| Formula | System | Theory | Remark | Result |
|---|---|---|---|---|
| gaseous CF3CH2OCF2CHF2 | name: 1,1,2,2-tetrafluoroethyl 2,2,2-trifluoroethyl ether | binary-encounter-Bethe (BEB) theory on G0W0 levels//ωB97X-D3(BJ) | not checked against measurements | electron-impact TICS at 15 eV 0.184 Å²; electron-impact TICS at 20 eV 1.97 Å²; electron-impact TICS at 30 eV 6.94 Å²; electron-impact TICS at 50 eV 12.7 Å²; electron-impact TICS at 70 eV 15.2 Å²; electron-impact TICS at 100 eV 16.4 Å² |
| H-covered 4H-SiC(0001) with bilayer steps | band of the bend of CH bonded to three Si (mixed with the antisymmetric Si-C stretch of CH bonded to three Si; 4 modes per cell) at the reacting site before the step H* + H* → H2(g) (at two neighbouring atoms of a step's edge (C-H and C-H); with very narrow terraces), 2.6 nm² cell | r2SCAN+rVV10 | not checked against measurements | out-of-plane IR intensity per cell 26 km/mol |
| the reaction AlH2(CH3O)* → AlH2* + CH3O* on Al-terminated D023-ZrAl3(110) | - | rev-vdW-DF2 | this method missed its lab check | Ea from the adsorbed reactant 0.70 eV; transition-state energy relative to the gas-phase reactant -1.81 eV |
| bilayer of GaSe-type In2SSe (S-In-In-Se from the bottom) on GaSe-type In2SSe (Se-In-In-S from the bottom) sliding from AbbA BaaB to AbbA CbbC stacking | stacking sequence read from the bottom up, capital letters denote anions | optB86b-vdW | not checked against measurements; sensitive to the choice of valence shells | interlayer binding energy (in AbbA CbbC stacking) 19.11 meV/Å²; sliding energy barrier out of the AbbA CbbC stacking 24.27 meV per unit cell; sliding barrier per area (out of AbbA CbbC stacking) 1.801 meV/Å²; activation energy for interlayer sliding from AbbA BaaB stacking 20.35 meV per unit cell; peak interlayer shear stress (out of AbbA CbbC stacking) 410 MPa |